{"compound": "pair of neutral Cd and Ir atoms in vacuum", "system": "lowest-lying state found, measured from the free-atom dissociation limit", "method": "scalar-relativistic PBE0", "remark": "not checked against measurements", "interaction energy (0.4 Å apart) [eV]": 8176.4, "interaction energy (0.45 Å apart) [eV]": 5665.6, "interaction energy (0.5 Å apart) [eV]": 4046.9, "interaction energy (0.6 Å apart) [eV]": 2216.5, "interaction energy (0.7 Å apart) [eV]": 1270.5, "interaction energy (0.8 Å apart) [eV]": 743.4}
{"compound": "trimethylgallium (TMGa) on clean Ir(111)", "system": "coverage 0.98 per nm², reacted: split into GaCH3 (on Ir) and 2 × CH3 (on Ir), 2 Ga-C bonds opened", "method": "vdW-DF2", "remark": "the same calculation in r2SCAN+rVV10 missed its lab check; other products may be lower", "reactive adsorption energy from the gas (negative if exothermic) [eV]": -2.17}
{"compound": "t-Hf0.5Zr0.5O2 (space group P42/nmc) co-doped with 6.25% La and 6.25% Sc on cation sites plus 3.12% compensating V_O per O site", "system": "zero stress, one Hf14Zr14La2Sc2O62 special quasirandom structure (SQS)", "method": "LDA", "remark": "the same calculation in r2SCAN+rVV10 missed its lab check; the polar phase is strongly distorted", "energy relative to the polar Pca21 phase [meV per formula unit]": -12.2}
{"compound": "copper dialuminide", "space_group": "I4/mcm", "method": "r²SCAN", "bulk density of states at the Fermi level [states/(eV atom)]": 0.309}
{"compound": "o-hafnium oxide", "space_group": "Pca21", "system": "C incorporated on the O sublattice (CO), charge +1, spin 1/2, on the O site with 4 Hf at a mean 2.18 Å, about C1 symmetry, nucleus: O with 4 Hf at 2.14 to 2.22 Å, 2.78 Å from the atom with the most spin", "method": "r2SCAN on HSE06 geometries", "remark": "the electron may be partly the host's own", "quadrupole coupling eQVzz/h of ¹⁷O [MHz]": -1.25, "net spin on the atom (in its Voronoi cell) [electrons]": 0.019}
{"compound": "gaseous NbH", "system": "name: niobium monohydride", "method": "PBE0-D3(BJ)//ωB97X-D3(BJ)", "remark": "not checked against measurements", "vertical ionization energy [eV]": 7.15, "adiabatic ionization energy [eV]": 7.14, "vertical electron affinity [eV]": 0.52}
{"compound": "ZrO2 (Pca2₁) doped with Ge at 6.25% of the cation sublattice", "system": "(111)-oriented film at +1% epitaxial strain, biaxial, one Zr30Ge2O64 special quasirandom structure, uniform switching in which polar layers become spacers and vice versa", "method": "HSE06 on r2SCAN+rVV10 geometries", "calculated band gap (at the transition state) [eV]": 5.68}
{"compound": "vanadium atom replacing one molybdenum atom in a freestanding 2H-phase MoS2 monolayer biaxially stretched by 4%", "method": "HSE", "remark": "a hybrid suits the metal reservoir poorly; not checked against measurements", "formation energy when neutral (from bcc V and bcc Mo) [eV]": 0.06}
{"compound": "amorphous In-Ga oxide (In:Ga = 1:2)", "system": "O atom (bonded to 2 In and 2 Ga; 2.73 Å from the defect) at an O vacancy holding two H (charge 0; as two H on metals; the missing O was bonded to 4 Ga; nearest metals Ga at 1.6 Å, Ga at 2.1 Å, Ga at 2.3 Å, Ga at 2.3 Å and Ga at 3.2 Å)", "method": "r²SCAN", "remark": "such values missed their lab check; a learned potential made the glass", "quadrupole coupling C_Q of ¹⁷O [MHz]": -1.70, "field-gradient asymmetry η": 0.22}
{"compound": "Mo", "space_group": "Im-3m", "system": "adsorbed atomic Cl on the (110) surface, unreconstructed, with the step along [1-11], on the vicinal (5 4 -1) surface with terraces 11.5 Å wide, one Cl per 8.1 Å of step, with Cl at the step, bonded to 2 Mo of the terrace and 1 Mo of the step's foot", "method": "GGA-PBEsol", "height above the unrelaxed step edge [Å]": -0.35, "offset from the unrelaxed step edge towards the lower terrace [Å]": 3.19, "shortest Cl-Mo distance [Å]": 2.43}
{"compound": "amorphous phase of In-Ga-Zn-O with 2:1:1 cation stoichiometry", "system": "O atom (bonded to 1 In, 1 Ga and 1 Zn; 3.53 Å from the defect) at an O vacancy holding one H (charge -1; as H on metal; the missing O was bonded to 1 In, 1 Ga and 1 Zn; nearest metals In at 2.2 Å, In at 2.6 Å, Ga at 3.3 Å, Zn at 3.6 Å and Ga at 3.8 Å)", "method": "r²SCAN", "remark": "not checked against measurements; a learned potential made the glass; it may ionize in a larger cell; metals trap two of the electrons, and in HSE06 such forms are almost never as stable as charge +1; includes a lasting rearrangement of the glass; without the cell's charged background, about 0.2 eV higher per unit of positive charge; with the core hole its sign may differ", "initial-state O 1s binding-energy shift (relative to its element's mean in the defect-free film) [eV]": -0.32, "initial-state O 1s binding-energy shift (relative to the same atom without the defect) [eV]": -0.04}
{"compound": "Si2H6 adsorbed on Si-terminated NiSi2(111) precovered with 3.3 acac per nm²", "system": "1.54 nm² cell, acac: acetylacetonate", "method": "RPBE//rev-vdW-DF2", "remark": "the same calculation in rev-vdW-DF2 missed its lab check on clean surfaces", "adsorption energy (negative if bound) [eV]": -0.03}
{"compound": "antipolar Pbca-HfO2 with 6.25% of the host cations replaced by cerium", "system": "epitaxially strained to the (001) plane of the polar phase at -2% biaxial strain, in its own lowest-energy orientation, single Hf30Ce2O64 SQS", "method": "r²SCAN", "remark": "not checked against measurements", "shortest edge of the pseudocubic cell [Å]": 4.957, "middle edge of the pseudocubic cell [Å]": 5.163, "longest edge of the pseudocubic cell [Å]": 5.258}
{"compound": "low quartz (silica)", "system": "Nb incorporated on the Si sublattice (NbSi), total spin moment of 0 μB in the +1 charge state and 1 μB in the 0 charge state", "method": "HISS", "remark": "such values missed their lab check", "relaxation energy (charge +1, from the geometry of charge 0) [eV]": 1.56, "Huang Rhys factor (charge +1, from the geometry of charge 0)": 40, "effective phonon energy (charge +1, along the +1/0 configuration coordinate) [meV]": 33, "relaxation energy (charge 0, from the geometry of charge +1) [eV]": 1.43, "Huang Rhys factor (charge 0, from the geometry of charge +1)": 35, "effective phonon energy (charge 0, along the +1/0 configuration coordinate) [meV]": 34}
{"compound": "a-TiO2 (4.1 OH/nm²)", "system": "reaction O-H* + Mo(NMe2)4 → O-Mo(NMe2)3* + HNMe2 (Mo(NMe2)4 = tetrakis(dimethylamido)molybdenum), lateral cell area: 1.46 nm²", "method": "HSE06-D3(BJ)//r2SCAN+rVV10", "remark": "r2SCAN+rVV10 missed its lab check on barriers; a lower path may exist; one patch of a glass that a learned potential made", "transition-state energy (relative to the separated reactants) [eV]": -1.56}
{"compound": "Σ3 [1-10] tilt ATGB in fcc Au with (11-1) and (-1-15) terminating planes", "method": "RPBE", "remark": "the same calculation in r2SCAN missed its lab check; a lower structure may exist", "grain boundary energy [J/m²]": 0.244}
{"compound": "bare Ta(110)", "system": "ordered monolayer of the thiol C4H10S (R-SH → RS* + ½ H2, R = butyl)", "method": "r2SCAN+rVV10 on rev-vdW-DF2 geometries", "remark": "this kind of calculation missed its lab check", "packing density with the lowest energy per molecule (out of 3.72, 4.35 and 5.21) [molecules/nm²]": 3.72}
{"compound": "bare Ru(0001)", "system": "band of the C-H stretch of CH2 bonded to C and three Ru (the lower in wavenumber of 2 such; one mode per cell) at the reacting site before the step Et* + H* → C2H6 (earlier: C2H6 dissociates at a bond to H), 1.0 nm² cell", "method": "r2SCAN+rVV10", "remark": "not checked against measurements", "infrared intensity (per cell, field normal to the surface) [km/mol]": 4.0}
{"compound": "gas-phase reaction SiHCl3 + H2O → SiCl3(OH) + H2", "method": "transition-state theory on r2SCAN-D4//PBE0-D3(BJ)", "remark": "not checked against measurements; the barrier from the reactants' complex may be much higher", "log10 of the rate per molecule in s⁻¹ under 100 Pa of the co-reactant (200 °C)": -11.3, "log10 of the rate per molecule in s⁻¹ under 100 Pa of the co-reactant (300 °C)": -8.8, "log10 of the rate per molecule in s⁻¹ under 100 Pa of the co-reactant (400 °C)": -7.1}
{"compound": "interstitial oxygen in a stack of amorphous HfO2 sandwiched between TiN(001) electrodes with 5.2 more O atoms per nm²", "system": "site 4.3 Å from the electrode's outer plane (interface 1, in a-HfO2), 8.6×10¹³ /cm²", "method": "HSE", "remark": "one site in one model; includes a wider rearrangement of the stack; only one void was searched; not checked against measurements", "formation energy at the electrode's Fermi level (against O2 molecules) [eV]": -1.95}
{"compound": "Ti2AlC MAX phase", "method": "TASK", "remark": "not checked against measurements", "ballistic conductance per area (across the (0001) plane) [×10¹⁵ S/m²]": 0.187, "ballistic conductance per area (across the (10-10) plane) [×10¹⁵ S/m²]": 0.544, "ballistic conductance per area (across the (11-20) plane) [×10¹⁵ S/m²]": 0.523, "ballistic conductance per area (across the (10-11) plane) [×10¹⁵ S/m²]": 0.540, "ballistic conductance per area (mean over all planes) [×10¹⁵ S/m²]": 0.457}
{"compound": "amorphous phase of In-Ga-Zn-O with 2:1:2 cation stoichiometry", "system": "Zn atom (neighbours O at 1.95, 1.99, 2.00 and 2.05 Å; H at 1.69 Å; nearest metal Zn at 2.96 Å; 1.69 Å from the defect) at interstitial H (charge 0; as H on metal; nearest metals Zn at 1.7 Å, In at 2.0 Å, Zn at 3.1 Å, In at 3.2 Å and Ga at 3.3 Å)", "method": "r²SCAN", "remark": "a learned potential made the glass; the structure isn't a minimum in HSE06; the isotropic part lacks core polarization; this form is never the stable one in HSE06", "isotropic ⁶⁷Zn hyperfine coupling [MHz]": -53.9, "principal ⁶⁷Zn hyperfine value (smallest in size) [MHz]": -33.7, "principal ⁶⁷Zn hyperfine value (middle in size) [MHz]": -53.3, "principal ⁶⁷Zn hyperfine value (largest in size) [MHz]": -74.8}
{"compound": "zirconium", "space_group": "P63/mmc", "system": "vacancy-assisted Ta migration, occupying the Zr lattice site, associated with a missing Zr atom", "method": "PBEsol on r2SCAN geometries", "remark": "not checked against measurements", "migration barrier (within the (001) plane) [eV]": 0.83, "upper bound on the migration barrier (in all three dimensions) [eV]": 1.06, "top of the highest hop in which the guest moves (above the lowest guest-vacancy pair) [eV]": 0.83, "solute-vacancy binding energy (positive if they attract) [eV]": 0.06}
{"compound": "H-MoSTe/WSe2 van der Waals bilayer with AbA CbC stacking (Janus monolayer on top, ordered S-Mo-Te upward)", "system": "stacking listed bottom to top, anions in uppercase, layers strained to a common in-plane lattice constant", "method": "optB86b-vdW", "remark": "not checked against measurements", "valence band maximum relative to the vacuum above [eV]": -3.853, "conduction band minimum relative to the vacuum above [eV]": -3.477}
{"compound": "the reaction BC* → B* + C* on Ni-terminated δ-Ni2Si(100) (axes b < a < c)", "method": "harmonic transition-state theory on optB88-vdW//rev-vdW-DF2", "remark": "the same calculation in rev-vdW-DF2 missed its lab check on barriers", "log10 of the forward rate constant in s⁻¹ (200 °C)": -1.3, "log10 of the forward rate constant in s⁻¹ (300 °C)": 1.2, "log10 of the forward rate constant in s⁻¹ (400 °C)": 3.0, "log10 of the backward rate constant in s⁻¹ (300 °C, per site at unit coverages)": 7.3}
{"compound": "diamond cubic silicon", "system": "As interstitial (As_i), total spin moment of 0 μB in the +3 charge state and 1 μB in the +2 charge state", "method": "r2SCAN + one-dimensional multiphonon theory with HSE06 coupling", "remark": "the same atoms are lower as another defect; it has rearranged away from the named sites; one charge is never the lowest (negative U); the carrier changes its orbital on the way; one vibration describes it poorly; from an extrapolated curve; such values missed their lab check badly, and real capture can be far faster", "direct multiphonon capture cross-section at 300 K (hole capture at charge +2) [cm²]": 8.5e-19}
{"compound": "tetragonal P42/nmc phase of HfO2 with Si on 6.25% of the cation sublattice and charge-uncompensated vacancies on 3.12% of the O sublattice", "system": "zero stress, one Hf30Si2O62 special quasirandom structure (SQS)", "method": "LDA", "remark": "the same calculation in r2SCAN+rVV10 missed its lab check", "energy relative to the polar Pca21 phase [meV per formula unit]": 11.4}
{"compound": "regular Ga-O bond near the a-HfO2/a-InGaZnO4 interface", "system": "1.4 Å into the amorphous InGaZnO4 from interface 1, total charge 0, reaction: among the atoms of Ga-O + HF, a step that breaks Ga-O, In-O, In-O, In-O, In-F, In-O, In-O, Zn-O, Zn-O, O-Hf, O-Hf and Hf-O and forms Ga-F, Ga-O, Ga-O, Ga-O, In-O, In-O, In-O, In-O, Zn-O, O-Hf, Hf-O, Hf-O and Hf-H", "method": "HSE", "remark": "one path at one site in one model; may include a change elsewhere in the stack; not checked against measurements", "energy of the initial state relative to the neutral site alone and HF in the gas [eV]": -0.80, "energy of the final state relative to the neutral site alone and HF in the gas [eV]": 0.33}
{"compound": "gas-phase dissociative ionization e⁻ + SiCpF → SiF⁺ + Cp + 2 e⁻", "method": "B2GP-PLYP-D3(BJ)//ωB97X-D3(BJ)", "remark": "not checked against measurements", "thermochemical threshold energy at 0 K [eV]": 10.64}
{"compound": "A15 Mo3Al", "space_group": "Pm-3n", "system": "crystal structure from r2SCAN", "method": "r2SCAN + Boltzmann transport with a constant relaxation time", "remark": "this method missed its lab check on Hall coefficients for a constant mean free path; the mean Hall coefficient's sign depends on the scattering that is assumed", "ordinary weak-field Hall coefficient at 295 K (negative if electron-like) [×10⁻¹⁰ m³/C]": -0.035}
{"compound": "β-silicon nitride", "system": "Pd incorporated on the Si sublattice (PdSi), ground-state configuration in each charge state", "method": "r²SCAN", "remark": "the spin is unsure; the supercell may bias an open shell's anisotropy; not checked against measurements", "lowest principal value of the elastic dipole (positive if it expands the crystal) (charge -1, Fermi level at the valence band top) [eV]": 14.1, "middle principal value of the elastic dipole (positive if it expands the crystal) (charge -1, Fermi level at the valence band top) [eV]": 21.6, "highest principal value of the elastic dipole (positive if it expands the crystal) (charge -1, Fermi level at the valence band top) [eV]": 21.7}
{"compound": "amorphous phase of In-Ga-Zn-O with 3:1:2 cation stoichiometry", "system": "O atom (bonded to 2 In and 2 Zn; 3.14 Å from the defect) at an O vacancy holding one H (charge +1; as H on metal; the missing O was bonded to 1 In, 1 Ga and 2 Zn; nearest metals Zn at 2.0 Å, Zn at 2.0 Å, In at 2.5 Å, Ga at 2.9 Å and Ga at 3.2 Å)", "method": "r²SCAN", "remark": "such values missed their lab check; a learned potential made the glass", "quadrupole coupling C_Q of ¹⁷O [MHz]": -1.90, "field-gradient asymmetry η": 0.49}